Simulation summary

Crystal, Space group, Functional, Result
ScIrGa4, Cmcm, r2SCAN, mean Bader charge (Sc) 1.58 e; mean Bader charge (Ir) -1.63 e; mean Bader charge (Ga) 0.01 e
Rb2Mn2USe6, C2/m, r²SCAN+rVV10, mean Bader charge (Rb) 0.80 e; mean Bader charge (Mn) 1.20 e; mean Bader charge (U) 2.00 e; mean Bader charge (Se) -1.00 e
ZnSiP, C2/m, r2SCAN, mean Bader charge (Zn) 0.65 e; mean Bader charge (Si) 0.50 e; mean Bader charge (P) -1.16 e
C12H12Br2CuN2, C2/c, r²SCAN+rVV10, mean Bader charge (N) -1.30 e; mean Bader charge (H) 0.07 e; mean Bader charge (Cu) 0.97 e; mean Bader charge (C) 0.16 e; mean Bader charge (Br) -0.58 e
LaIrGe, I41md, r2SCAN, mean Bader charge (La) 1.62 e; mean Bader charge (Ir) -1.38 e; mean Bader charge (Ge) -0.24 e
BiMnSe2Cl, C2/m, r²SCAN+rVV10, mean Bader charge (Bi) 1.19 e; mean Bader charge (Mn) 1.27 e; mean Bader charge (Se) -0.85 e; mean Bader charge (Cl) -0.75 e
Y2MoO6, I41/acd, r2SCAN, mean Bader charge (Y) 2.26 e; mean Bader charge (Mo) 2.78 e; mean Bader charge (O) -1.22 e
Ca2Rh2In3Sn, Cm, r2SCAN, mean Bader charge (Ca) 1.38 e; mean Bader charge (Rh) -1.24 e; mean Bader charge (In) -0.04 e; mean Bader charge (Sn) -0.17 e